Computed values

compound & case & theory & remark & migration energy of the substitutional tin–copper vacancy complex along [-101] [eV] & migration energy of the substitutional tin–copper vacancy complex along [1-21] [eV] & diffusion barrier of the Sn interstitial or interstitialcy along [-101] [eV] & diffusion barrier of the Sn interstitial or interstitialcy along [1-21] [eV] \\
\hline
Sn interface diffusion at the Cu(111) ∥ α-quartz SiO2(0001) CSL interface (O-terminated) & matched at 4:1 surface cells, rotated by 0°, SiO2 strained by 2.8% and 2.8% & GGA-PBEsol & the same calculation in r2SCAN missed its lab check; an idealized interface & 1.64 & 1.64 & 1.08 & 1.08 \\